First-principles data

[r²SCAN+D3(BJ)] TiP2O6F2 [P-3m1], sheet, 3 layers: cleavage energy Ecl = 0.3 J/m^2
[r2SCAN meta-GGA] Sr2Pt2InSn3 [Cm]: lattice constant a = 11.70 Å, cell parameter along the b axis = 4.430 Å, unit-cell parameter c = 7.711 Å, crystal density = 8.613 g cm⁻³, mean nearest-neighbor separation = 2.889 Å, β angle of the conventional unit cell = 90.59 °